Simulation summary

AgTiI5 (I-4) by an independent-particle absorption spectrum (r²SCAN+rVV10, shifted to HSE06's gap) → independent-particle electronic dielectric constant 6.23, spread in the absorption edge across light polarizations 0.04 eV, calculated absorption onset offset E_onset − Eg 0.32 eV
Zr3TaCN3 (Pm-3m) by DFT (r2SCAN) → formation energy -1.47 eV/atom
Rb2KAlF6 (Fm-3m) by DFT (r2SCAN) → V/N 16.2 Å³/atom
KNaB10C2 (P4/nmm) by DFT (r2SCAN) → V/N 9.8 Å³/atom